First-principles data

DFT-r2SCAN predicts that LiCaZnSiC₆ (space group P3m1) has a ρ of 2.75 g/cm³, a ΔE vs. competing phases of 20 meV/atom, an E_coh of 5.71 eV/atom and a Fermi-level density of states of 0.18 per eV per atom.

DFT-r2SCAN predicts that Ca4ZnO5 (space group R-3m) has a ρ of 3.95 g/cm³, a ΔE vs. competing phases of 53 meV/atom and an E_coh of 5.25 eV/atom.

DFT-r2SCAN gives barium molybdenum sulfide (BaMo₂S₃) (space group P1̄) a ρ of 4.44 g/cm³ and an E_coh of 4.92 eV/atom.

DFT-r2SCAN predicts that LiPtAl2 (space group Fm-3m) has a ρ of 7.69 g/cm³, a ΔE vs. competing phases of -23 meV/atom, an E_coh of 4.50 eV/atom and a Fermi-level density of states of 0.23 per eV per atom.

HSEsol predicts that Cu16CdBe7SnSi7Te32 (space group P-42m) has a ρ of 5.79 g/cm³ and a ΔE vs. competing phases of 26 meV/atom.

r2SCAN+rVV10 predicts that GeNb2Mo2S8 (space group Imm2) has a ρ of 4.87 g/cm³, a ΔE vs. competing phases of 86 meV/atom and an E_coh of 5.13 eV/atom.

r2SCANh predicts that Ag₂₄CAs₇HS₃₁ (space group Cm) has a ρ of 4.80 g/cm³ and a ΔE vs. competing phases of 26 meV/atom.

r2SCAN+rVV10 gives thallium iodide (TlI₃) (space group Cmcm) a ρ of 5.72 g/cm³, a ΔE vs. competing phases of 49 meV/atom and an E_coh of 2.01 eV/atom.

r2SCAN+rVV10 gives sodium aluminum tin phosphide (NaAlSnP₂) (space group R3m) a ρ of 3.24 g/cm³, a ΔE vs. competing phases of 36 meV/atom and an E_coh of 3.58 eV/atom.

DFT-r2SCAN gives indium gallium nitride (InGaN₂) (space group P4̄m2) a ρ of 6.59 g/cm³ and an E_coh of 4.00 eV/atom.

DFT-r2SCAN gives KPdSn₃ intermetallic (space group I4mm) a ρ of 6.18 g/cm³, a ΔE vs. competing phases of 19 meV/atom, an E_coh of 3.29 eV/atom and a Fermi-level density of states of 0.45 per eV per atom.

In the lab, CdO (rock-salt, Fm-3m) shows a density of 8.2 g/cm³. In the lab, CdO (rocksalt, Fm-3m) shows a cohesive energy of 3.2 eV per atom. DFT-r2SCAN gives wurtzite CdO a ρ of 6.56 g/cm³ and an E_coh of 3.13 eV/atom.

DFT-r2SCAN gives barium lanthanum titanium nitride (BaLaTiN₃) (space group P2₁/c) a ρ of 5.70 g/cm³ and an E_coh of 5.75 eV/atom.

DFT-r2SCAN gives palladium hafnium sulfide (PdHfS₂) (space group P2₁/m) a ρ of 7.69 g/cm³ and an E_coh of 5.35 eV/atom.

r2SCAN+rVV10 gives CaNi intermetallic (space group P6₃/mmc) a ρ of 3.37 g/cm³, a ΔE vs. competing phases of 7 meV/atom, an E_coh of 3.65 eV/atom and a Fermi-level density of states of 0.67 per eV per atom.

DFT-r2SCAN predicts that TiW₂Si₃O₁₄ (space group C2) has a ρ of 3.86 g/cm³, a ΔE vs. competing phases of 71 meV/atom and an E_coh of 6.43 eV/atom.

DFT-r2SCAN gives Tb2Ni2O7 (space group Fd-3m) a ρ of 7.62 g/cm³ and a ΔE vs. competing phases of 40 meV/atom.

r2SCAN+U predicts that iron chromium oxide (Fe₂CrO₄) (space group Imma) has a ρ of 5.02 g/cm³.

DFT-r2SCAN predicts that GaCrMo2O8 (space group Immm) has a ρ of 5.87 g/cm³, a ΔE vs. competing phases of 16 meV/atom and an E_coh of 5.53 eV/atom.

DFT-r2SCAN gives manganese tantalum telluride (MnTaTe) (space group F4̄3m) a ρ of 11.51 g/cm³, a ΔE vs. competing phases of 431 meV/atom and an E_coh of 4.46 eV/atom.

DFT-r2SCAN gives magnesium titanium oxide (Mg₆TiO₈) (space group Cmcm) a ρ of 3.60 g/cm³, a ΔE vs. competing phases of 30 meV/atom and an E_coh of 5.54 eV/atom.

DFT-r2SCAN predicts that Ti₂ReGa₅ intermetallic (space group P4/mmm) has a ρ of 8.65 g/cm³, a ΔE vs. competing phases of 71 meV/atom, an E_coh of 4.18 eV/atom and a Fermi-level density of states of 0.43 per eV per atom.

DFT-r2SCAN predicts that NdPt₃Be₂ intermetallic (space group Pnma) has a ρ of 12.49 g/cm³, a ΔE vs. competing phases of 204 meV/atom and a Fermi-level density of states of 0.33 per eV per atom.

DFT-r2SCAN gives Y₂Th₃Sn₃ intermetallic (space group P6₃/mcm) a ρ of 8.53 g/cm³, a ΔE vs. competing phases of 35 meV/atom, an E_coh of 5.13 eV/atom and a Fermi-level density of states of 0.71 per eV per atom.

DFT-r2SCAN gives YFe11Al (space group P4/nmm) a ρ of 6.80 g/cm³, a ΔE vs. competing phases of 36 meV/atom, an E_coh of 4.58 eV/atom and a Fermi-level density of states of 0.72 per eV per atom.

DFT-r2SCAN gives Ba3ThB24 (space group Im-3m) a ρ of 5.01 g/cm³, a ΔE vs. competing phases of 2 meV/atom, an E_coh of 6.25 eV/atom and a Fermi-level density of states of 0.08 per eV per atom.

Experiment gives MgB7 (Imma) a density of 2.59 g/cm³ (MgAlB14 type, powder). DFT-r2SCAN gives magnesium boride (MgB₇) (space group Imma) a ρ of 2.64 g/cm³, a ΔE vs. competing phases of -30 meV/atom and an E_coh of 5.79 eV/atom.

DFT-r2SCAN predicts that titanium cobalt germanide (TiCoGe) (space group Pnma) has a ρ of 7.25 g/cm³, a ΔE vs. competing phases of 7 meV/atom, an E_coh of 5.00 eV/atom and a Fermi-level density of states of 0.49 per eV per atom.

DFT-r2SCAN predicts that Bi10As14O35 (space group P1) has a ρ of 6.47 g/cm³, a ΔE vs. competing phases of 25 meV/atom and an E_coh of 4.05 eV/atom.

r2SCAN+rVV10 predicts that Rb₃TeF (space group Pm3̄m) has a ρ of 4.09 g/cm³, a ΔE vs. competing phases of -57 meV/atom and an E_coh of 3.12 eV/atom.

r2SCAN+rVV10 predicts that Cs2Mg2(NH2)Cl5 (space group Amm2) has a ρ of 3.14 g/cm³ and an E_coh of 3.61 eV/atom.

DFT-r2SCAN gives aluminum iridium oxide (AlIr₂O₆) (space group Cmmm) a ρ of 9.25 g/cm³, a ΔE vs. competing phases of 36 meV/atom, an E_coh of 5.41 eV/atom and a Fermi-level density of states of 0.23 per eV per atom.